Computed values

At the DFT (r2SCAN) level, Rh2Pt [No. 62] shows a net magnetic moment μ of 0.00 μB per atom.

According to DFT (r2SCAN), TaRu2Pt [P4/mmm] has a net magnetic moment μ of 0.00 μB per atom.